{"formula": "tetragonal IrCo₂Ni₂Al₅", "sg": "P4mm", "xc": "PET-OMat-S (machine-learned potential)", "incompressibility [GPa]": 174}
{"formula": "triclinic BaGe₇As₆P₆", "sg": "P-1", "xc": "SevenNet-l3i5 (machine-learned potential)", "incompressibility [GPa]": 30}